Computed values

P63/mmc NbSe2(0001) on Pn-3m Cu2O(111) | r2SCAN+rVV10 | closest atomic contact across the interface 2.37 Å | interfacial dipole 0.875 eV
Au(111) (Fm-3m)/BiAlO₃(11-20) (R3c) interface | r2SCAN+rVV10 | closest atomic contact across the interface 2.26 Å
CuAl₂(101) (I4/mcm)/K₂HgO₂(101) (I4/mmm) interface, fit 3 | r2SCAN+rVV10 | closest atomic contact across the interface 1.72 Å | interfacial dipole 3.53 eV
WB₂(10-12) (P6₃/mmc)/NaMgAs(001) (P4/nmm) interface | r2SCAN+rVV10 | closest atomic contact across the interface 2.46 Å | interfacial dipole 2.11 eV
Au(100) (Fm-3m)/PdSe(001) (P4₂/mbc) interface | r2SCAN+rVV10 | closest atomic contact across the interface 2.57 Å | interfacial dipole -0.00587 eV
Ta(100) (Im-3m)/Cu₂HgSiSe₄(010) (Pmn2₁) interface | r2SCAN+rVV10 | closest atomic contact across the interface 2.54 Å | interfacial dipole -0.681 eV
I41md NbAs(101) on Imma Zn2SnO4(010) [spinel (110)] | r2SCAN+rVV10 | closest atomic contact across the interface 1.81 Å | interfacial dipole 0.0561 eV
Ni₂Ge(101) (Pnma)/AgInSe₂(110) (I-42d) interface | r2SCAN+rVV10 | closest atomic contact across the interface 2.37 Å | interfacial dipole 0.122 eV